r2SCAN run on MgYPt₆ [#123], neutral Y_Pt defect (next to 4 Mg and 8 Pt), 32-atom simulation cell finished: average outward breathing displacement of the defect's nearest neighbours = 0.075 Å, largest displacement magnitude among host-lattice atoms = 0.169 Å
r2SCAN run on ordered Hf₀.₅Zr₀.₅Fe₂ [#216], neutral V_Zr defect, 24-atom simulation cell finished: average outward breathing displacement of the defect's nearest neighbours = -0.051 Å, largest displacement magnitude among host-lattice atoms = 0.264 Å
r2SCAN run on Sr₂Ir₃AgGe₄ [#21], neutral V_Ir defect (4-fold site), 30-atom simulation cell finished: average outward breathing displacement of the defect's nearest neighbours = 0.192 Å, largest displacement magnitude among host-lattice atoms = 0.204 Å
r2SCAN run on Ba₅Pd₂Bi [#69], neutral V_Ba defect (14-fold site), 32-atom simulation cell finished: average outward breathing displacement of the defect's nearest neighbours = -0.059 Å, largest displacement magnitude among host-lattice atoms = 0.291 Å
r2SCAN run on Pt₉Sn₂Bi [#123], neutral V_Pt defect (site 3 of 4), 24-atom simulation cell finished: average outward breathing displacement of the defect's nearest neighbours = -0.029 Å, largest displacement magnitude among host-lattice atoms = 0.149 Å
rVV10 run on In₂SiS₃ [#2], neutral S_In defect (1-fold site), 36-atom simulation cell finished: average outward breathing displacement of the defect's nearest neighbours = -1.074 Å, largest displacement magnitude among host-lattice atoms = 1.491 Å
r2SCAN run on InGa6As4Sb3 [P1], neutral As vacancy (site 1 of 4), 28-atom cell finished: average outward breathing displacement of the defect's nearest neighbours = -0.245 Å, largest displacement magnitude among host-lattice atoms = 1.041 Å
r2SCAN run on ScHfPt₄Si₂ [#38], neutral Hf_Pt defect (site 2 of 2), 32-atom simulation cell finished: average outward breathing displacement of the defect's nearest neighbours = 0.085 Å, largest displacement magnitude among host-lattice atoms = 0.138 Å
r2SCAN run on Fe₇Co [#139], neutral V_Fe defect (site 1 of 3), 32-atom simulation cell finished: average outward breathing displacement of the defect's nearest neighbours = -0.105 Å, largest displacement magnitude among host-lattice atoms = 0.105 Å
r2SCAN run on Ni₃Cu₃Sn₂ [#47], neutral Sn_Ni defect (next to 4 Cu, 4 Ni and 4 Sn), 32-atom simulation cell finished: average outward breathing displacement of the defect's nearest neighbours = 0.076 Å, largest displacement magnitude among host-lattice atoms = 0.200 Å
r2SCAN run on HfZr2TaN4 [P3m1], neutral Zr vacancy (site 1 of 2), 32-atom cell finished: average outward breathing displacement of the defect's nearest neighbours = 0.067 Å, largest displacement magnitude among host-lattice atoms = 0.078 Å
r2SCAN run on Hf₃CrCo₈ [#160], neutral V_Hf defect (next to 12 Co, 3 Cr and 1 Hf), 36-atom simulation cell finished: average outward breathing displacement of the defect's nearest neighbours = -0.052 Å, largest displacement magnitude among host-lattice atoms = 0.410 Å